Simulation summary

* triclinic SrCo2(PO4)2(001) surface [P-1], outermost layer Sr, subsurface O, from the bulk band edges: r²SCAN+U electron affinity χ 1.24 eV
* TlRe3Se4Cl2 [P-1], Re vacancy, site 2i at 0.28 0.42 0.02: r²SCAN+rVV10 with HSE06 band edges emission FWHM at 300 K for hole capture in charge state -2 0.29 eV
* monoclinic HgCdO2 [C2/m], O vacancy defect: r²SCAN with HSE06 band edges (remark: further charges may be stable; The perfect crystal gains by a distortion that a defect or a carrier set off in another calculation, so it is probably unstable at 0 K, and these numbers are for the undistorted form) N_unpaired (q = +1) 1, N_unpaired (q = 0) 0.00
* hexagonal beryllium(10-11) surface [P63/mmc], outermost layer Be, subsurface Be: r2SCAN surface energy σ 1.95 J m⁻²; vs experimental value: Be (hcp, P63/mmc): mean surface energy = 1 J/m²
* Zr2TaS6 [C2/m]: r²SCAN+rVV10 layer thickness z_max − z_min from atomic coordinates 3.00 angstrom, layer strain upon isolation from the bulk 0.0 %, centre-to-centre layer separation in the crystal 5.89 angstrom, closest atomic contact between neighboring layers 3.53 angstrom
* monoclinic Sr2GeF8(20-1) surface [C2/m], outermost layer F, subsurface F and Sr: r2SCAN outward relaxation of surface F atoms relative to the slab center 0.07 angstrom
* monoclinic C9H7NO4Zn [C2/c], substitutional Cl impurity at the O site, 8f lattice site located at 0.06, 0.1, 0.57: r²SCAN+rVV10 with HSE06 band edges (remark: further charges may be stable) transition level ε(0/+) measured from the VBM 2.83 eV, transition level ε(0/+) measured down from the CBM 1.86 eV
* Cr0.5Bi1.5Te3 [R-3m], random mixed crystal: HSE06 computed band-gap energy 0.57 eV
* monoclinic hafnium(IV) oxide [P21/c], hafnium–oxygen divacancy: HSE06 (remark: the host may rearrange around v_Hf–v_O(+1); the host may rearrange around v_Hf(-1)) binding energy Eb (energy cost of separating the pair) for Vac_{Hf}^{-} + Vac_{O}^{2+} ⇌ (Vac_{Hf}–Vac_{O})^{+} 1.95 eV
* rhombohedral Y2Co3Ni(0001) surface [R-3m], outermost layer Ni, subsurface Y and, on the other side, outermost layer Y, subsurface 3 Co: r2SCAN average surface energy 1.46 J m⁻², directionally averaged mean tensile surface stress f 2.7 N/m
* rhombohedral silver indium disulfide [R-3m], substitutional F impurity at the S site, in the growth limit that most favours this defect: r²SCAN with HSE06 band edges formation energy with the Fermi level at midgap 0.12 eV
* trigonal Pt2GaTe3 [P-3m1]: r²SCAN+rVV10 energy of exfoliation 33.3 meV Å⁻², energy cost per atom of exfoliating a layer 151 meV/atom, monolayer ionization potential 4.80 eV
* orthorhombic Ca2AgBiS4 [Fmm2], Ca vacancy defect: r²SCAN with HSE06 band edges (remark: further charges may be stable) N_unpaired (q = -1) 1, N_unpaired (q = -2) 0.00
* tetragonal ZnIn2SnP4(101) surface [I-42m], outermost layer half a plane of Zn, subsurface P, from the bulk band edges: HSE06 electron affinity χ 4.07 eV
* gallium(III) antimonide, substitutional Be impurity at the Ga site complexed with a substitutional Be impurity at the Ga site: HSE06 total magnetic moment in charge state -2 0 μ_B
* monoclinic Sb3O4F [P21/c], O vacancy defect, 4e (0.38, 0.17, 0.53), under optimal growth conditions for forming this defect: r²SCAN with HSE06 band edges (remark: further charges may be stable) formation energy with the Fermi level at midgap 1.50 eV